- bare Ru(0001) versus amorphous SiO2 with 4.1 OH per nm², initial uptake of (2,4-dimethylpentadienyl)(ethylcyclopentadienyl)ruthenium after the inhibitor bis(dimethylamino)dimethylsilane (100 Pa; a full layer wherever it stays), precursor at 10 Pa: transition-state theory on rev-vdW-DF2//r2SCAN+rVV10 (no better than guessing on published processes) (remark: this method missed its lab check on sticking probabilities; first steps on ideal surfaces, not a film's selectivity; one patch of a glass that a learned potential made; the slab has a lower form; this approach missed its lab check on selectivity; uptake on Ru(0001) may be too high; uptake on SiO2 is rough) log10 of the uptake rate on Ru(0001) over that on SiO2 (150 °C) 10.9, log10 of the uptake rate on Ru(0001) over that on SiO2 (250 °C) 7.6